Crystal & Space group & Case & Functional & Remark & Magnetic moment [μB per atom] \\
\hline
BiNiO3 & R3m & - & LDA & - & 0.00 \\
vanadium iron aluminum carbide (V$_{3}$FeAl$_{2}$C$_{2}$) & P3m1, #156 & - & r2SCAN & doubtful: the run may have ended in a false, metastable or unconverged electronic or spin state & 0.00 \\
La$_{2}$Co$_{4}$SiGeN$_{2}$ & Amm2, #38 & ferromagnetic & HSE06 & - & 0.62 \\
intermetallic Mn$_{2}$Pd$_{3}$Ni & C2/m, #12 & - & r2SCAN & - & 1.61 \\
silver chromium oxide (Ag$_{2}$CrO$_{2}$) & P$\bar{3}$m1, #164 & collinear up-up-down state & HSE06 & - & 0.20 \\
CoNiAgCu & Pmm2 & +1% uniaxial strain along [001], other dimensions held & r2SCAN & - & 0.64 \\
scandium iron carbide (ScFeC$_{2}$) & Amm2, #38 & biaxial ε$_{∥}$ = +0.8%, (001) plane & HSE06 & - & 0.45 \\
intermetallic Fe$_{3}$Co$_{4}$Mn$_{3}$ & P3m1, #156 & same cell size and shape as Fe$_{3}$Co$_{4}$Pd$_{3}$ & HSEsol & - & 2.87 \\